First-principles data

PBEsol gives Cu diffusion along the Ir(111)/Ti-terminated TiN(111) coincidence interface (periodic interface cell with 16:13 surface cells, 13.9° between the lattices, TiN strain 0.8% × 0.8%) (remark: the same calculation in r2SCAN missed its lab check; an idealized interface; metastable, as the host can rebuild around the defect) a Cu_Ir–V_Ir pair migration barrier along [-101] of 2.65 eV and a Cu_Ir–V_Ir pair migration barrier along [1-21] of 2.65 eV.